Computed values

## O vacancy with 2 F atoms added near the interface between orthorhombic Hf₀.₅Zr₀.₅O₂(100) and amorphous SiO₂, 5.7 Å into the amorphous SiO2 from interface 1
HSE06 hybrid DFT results
remark: one site in one model; shallow levels aren't counted
stable charge across the gap of orthorhombic Hf0.5Zr0.5O2: 0.00 e